Task: estimate the LDA result for S2 Sb1 in #12.
Answer: lowest optical phonon at the zone centre (negative if imaginary) 57.47 cm⁻¹